Computed values

Compound  Space group  System  Method  Result
KAl(CO$_{3}$)(OH)$_{2}$  Cmcm  holes  HSE06 with spin–orbit coupling  thermoelectric power (TEP) at room temperature with doping of 1e+18 per cubic centimetre 676 μV K⁻¹; thermoelectric power (TEP) at room temperature with doping of 1e+19 per cubic centimetre 478 μV K⁻¹; thermoelectric power (TEP) at room temperature with doping of 1e+20 per cubic centimetre 284 μV K⁻¹; thermoelectric power (TEP) at room temperature with doping of 1e+21 per cubic centimetre 116 μV K⁻¹
ordered PbZr$_{0.5}$Ti$_{0.5}$O$_{3}$  Cm  electrons  HSE06 with spin–orbit coupling  thermoelectric power (TEP) at 600 K with doping of 1e+18 per cubic centimetre -590 μV K⁻¹; thermoelectric power (TEP) at 600 K with doping of 1e+19 per cubic centimetre -393 μV K⁻¹; thermoelectric power (TEP) at 600 K with doping of 1e+20 per cubic centimetre -207 μV K⁻¹; thermoelectric power (TEP) at 600 K with doping of 1e+21 per cubic centimetre -75 μV K⁻¹